DFT results

Within r2SCAN meta-GGA, Ca2 Nb1 O6 Ti1 in P4/mmm, No. 123 is found to have a theoretical density of 4.322 g/cm³, a mean NN distance of 2.098 Å, a cell length a of 3.934 Å, a c of 7.869 Å and a mean Ca-site bond distance (CN = 12) of 2.786 Å. Within GGA-PBEsol, Ni2CuSn in Amm2 is found to have a calculated Eg of 0.00 eV. Within GGA-PBEsol, 9R Li (uniaxial [0001] strain of +2%, laterally clamped) is found to have a mean NN distance of 3.037 Å, a minimum first-shell distance around Li of 3.037 Å and a longest Li bond length in the first coordination shell of 3.105 Å. Al1 Co2 Ni2 Si7 in Fmm2, No. 42 was studied in GGA-PBEsol, where its DOS near EF (about ±0.4 eV) equals 0.266 states/eV per atom. O6 Sn5 in P2₁/c, No. 14 (uniaxial [001] strain of +3.6%) was studied in rev-vdW-DF2, where its average electron effective mass equals 0.66 m_e. Within SevenNet-l3i5 (machine-learned potential), HfVMo2 in P2/m is found to have a volume of 16.6 Å³/atom. Within GGA-PBE, SnTeO4 in Cmmm (remark: without LO-TO splitting) is found to have a top zone-centre optical mode of 629 1/cm. Within GGA-PBEsol, Cd10 S1 Se9 in Cm, No. 8 is found to have a volume of 27.8 Å³/atom.